tetragonal Li4Hf2ZnIn5 in I4/mmm, tetragonal by PET-OMAD-S (machine-learned potential) => VRH shear modulus G 24.22 GPa, Hill Young's modulus EH 62.42 GPa, Γ-point frequency of the computational cell's topmost phonon branch 369.4 cm⁻¹, E_mix (ref. Li2HfZn3 and Li2HfIn3, both P4/mmm) 7.761 meV atom⁻¹, Voigt-Reuss-Hill Poisson ratio ν_VRH 0.288, longitudinal wave speed cL in a polycrystal 3.247 km/s
orthorhombic TlIn3Br4 in Cmmm, orthorhombic by MACE-MPA-0 (machine-learned potential) => VRH shear modulus G 6.82 GPa, Hill Young's modulus EH 18.39 GPa, Voigt-Reuss-Hill Poisson ratio ν_VRH 0.348, longitudinal wave speed cL in a polycrystal 2.499 km/s, transverse acoustic velocity vT in polycrystalline form 1.208 km/s, θD from the mean sound velocity 119.7 K
tetragonal TaCu5 in P4/mmm, tetragonal by EAM (force field) => VRH shear modulus G 39.68 GPa, Hill Young's modulus EH 107.6 GPa, C11 172.3 GPa, C12 65.90 GPa, C13 125.0 GPa, C33 201.5 GPa
GeMoO4 in I41md by MACE-MPA-0 (machine-learned potential) => VRH shear modulus G 82.90 GPa, Hill Young's modulus EH 218.4 GPa, C11 358.6 GPa, C12 52.36 GPa, C13 148.8 GPa, C33 416.0 GPa